compound, space group, functional, unscreened intraband plasma energy [eV], lowest bare plasma energy over all polarisations [eV], lowest plasmon energy [eV], localized surface plasmon resonance quality factor −ε1/ε2 at 633 nm, fraction of incident sunlight absorbed by an opaque specimen [%], daylight transmittance of a 10 nm film [%]
trigonal PtAu2Bi6, No. 162, r²SCAN+rVV10, 4.51, 4.24, 10.35, 0.69, 28, 19